Computed values

Q: What does r2SCAN meta-GGA give for trigonal GeHf2O6 in P-3m1 (on the lattice of Hf2ZrO6)?
A: The hole mass (harmonic mean over directions) is 0.978 m_e.

Q: What does DFT (PBE) give for ScGaAlN3 in I4mm?
A: The hole mass (harmonic mean over directions) is 0.332 m_e.